Calculated properties

With DFT-LDA, we obtain for Y$_9$In$_3$O$_2$ in #164 a density of electronic states g(E) within roughly 0.4 eV on either side of the Fermi level of 0.789 states/eV per atom.

With r²SCAN, we obtain for a neutral vacant cobalt site (VCo) (8-fold site) in TaCo$_6$Al$_5$ in #65 (supercell of 36 atoms) a density of electronic states g(E) within roughly 0.4 eV on either side of the Fermi level of 0.390 states/eV per atom, a spin polarization around the Fermi energy of 33.56 %, a M$_{tot}$ per cell of 7.054 Bohr magnetons and a highest spin magnetic moment among all atomic sites of 0.777 Bohr magnetons.

With GGA-PBEsol, we obtain for HfCoGe in #129 a density of electronic states g(E) within roughly 0.4 eV on either side of the Fermi level of 0.702 states/eV per atom.

With AM05, we obtain for nickel at the chromium position (NiCr) in Ta$_3$Nb$_2$CrC$_6$ in #156 (1-in-4 replacement) a density of electronic states g(E) within roughly 0.4 eV on either side of the Fermi level of 0.420 states/eV per atom, a spin polarization around the Fermi energy of 0.24 % and a highest spin magnetic moment among all atomic sites of 1.875 Bohr magnetons.